DFT results

## rhombohedral SSe₃Sn₅Te (#160), on the lattice of Ge5SSe3Te
DFT-r2SCAN results
remark: without LO-TO splitting
highest-frequency Γ mode without LO–TO splitting: 220 1/cm

## orthorhombic Cd₂Te₃Zn (#36)
Stillinger-Weber (force field) results
remark: without LO-TO splitting
highest-frequency Γ mode without LO–TO splitting: 262 1/cm

## trigonal InO₆ScW (#163)
DFT-HSE06 results
remark: without LO-TO splitting
highest-frequency Γ mode without LO–TO splitting: 834 1/cm

## hexagonal Ag₄PdSr (#187), -2% biaxial strain in the (10-10) plane
PET-OMAD-S (machine-learned potential) results
remark: without LO-TO splitting
highest-frequency Γ mode without LO–TO splitting: 223 1/cm

## orthorhombic ordered CdS₀.₅Se₀.₅ (#31)
DFT-PBEsol results
remark: without LO-TO splitting
highest-frequency Γ mode without LO–TO splitting: 277 1/cm

## B2NP (P-4m2), -1.2% biaxial strain in the (110) plane
DFT-PBEsol results
remark: without LO-TO splitting
highest-frequency Γ mode without LO–TO splitting: 990 1/cm

## cubic AgF₆Se (#225), on the lattice of AgTeF6
DFT-r2SCAN results
remark: without LO-TO splitting
highest-frequency Γ mode without LO–TO splitting: 446 1/cm

## PbRuTeO6 (P312)
SevenNet-0 (machine-learned potential) results
remark: without LO-TO splitting
highest-frequency Γ mode without LO–TO splitting: 559 1/cm